DFT results

Crystal  Case  Functional  Remark  Oxygen-17 quadrupolar coupling C_Q [MHz]  Quadrupolar asymmetry parameter η$_Q$
amorphous InGaZnO4  O atom (bonded to 3 In and 1 Ga; 2.95 Å from the defect) at an O vacancy (charge 0; the missing O was bonded to 1 In and 3 Ga; nearest metals Ga at 1.8 Å, Ga at 2.3 Å, Ga at 2.3 Å, In at 2.4 Å and Ga at 3.6 Å)  r²SCAN  such values missed their lab check; a learned potential made the glass; it may ionize in a larger cell; the sign means little, as η is near 1  2.66  0.99